Calculated properties

HISS predicts that an O vacancy with added NH near the interface of amorphous HfO2 on amorphous In2O3 (1.3 Å into the amorphous In2O3 from interface 1) (remark: one site in one model; a nearby site is lower; a lower state of another sort isn't counted; a lower structure may be missing; the passivant doesn't stay bonded at the defect; includes a wider rearrangement of the stack; not checked against measurements) has a passivation reaction energy (exothermic negative), chemical potentials from N2 and H2 molecules, Fermi level at midgap of amorphous In2O3 of -0.09 eV and a passivation reaction energy using NH3 as the source and giving off H2 (negative for exothermic), with EF at mid-gap of amorphous In2O3 of 1.13 eV. HSE06 predicts that an O vacancy with added NH near the a-SiO2/a-InGaZnO4 interface (3.3 Å into the a-InGaZnO4 from interface 1) (remark: one site in one model; includes a wider rearrangement of the stack; a lower structure may be missing; the passivant doesn't stay bonded at the defect; an unsure charge correction; not checked against measurements) has a passivation reaction energy (exothermic negative), chemical potentials from N2 and H2 molecules, Fermi level at midgap of amorphous InGaZnO4 of 1.45 eV and a passivation reaction energy using NH3 as the source and giving off H2 (negative for exothermic), with EF at mid-gap of amorphous InGaZnO4 of 2.56 eV. HISS gives a regular Si-Si bond with added NH near the interface of nitrided SiO2 on Si(001) (1.2 Å from interface 1 on the Si side) (remark: one site in one model; a lower structure may be missing; not checked against measurements) a passivation reaction energy (negative if exothermic) exchanging atoms with N2 molecules and H2 molecules (Fermi level at mid-gap of Si) of -1.75 eV and a passivation reaction energy (negative if exothermic) from NH3, releasing H2 (Fermi level at mid-gap of Si) of -0.53 eV. HSE06 predicts that an O vacancy with added NH near the a-Al2O3/a-InGaZnO4 interface (0.6 Å into the a-Al2O3 from interface 1) (remark: one site in one model; a lower structure may be missing; the passivant doesn't stay bonded at the defect; not checked against measurements) has a passivation reaction energy (exothermic negative), chemical potentials from N2 and H2 molecules, Fermi level at midgap of amorphous InGaZnO4 of 2.49 eV and a passivation reaction energy using NH3 as the source and giving off H2 (negative for exothermic), with EF at mid-gap of amorphous InGaZnO4 of 3.60 eV.